Simulation summary

According to AM05, tetragonal SrHfN2 (strontium hafnium nitride) [P4/nmm] has a cell volume per atom of 16 Å³ per atom.